With r²SCAN, we obtain for rhombohedral Zr₆Al₂BC (R3̄m) a V/N of 19 Å^3/atom.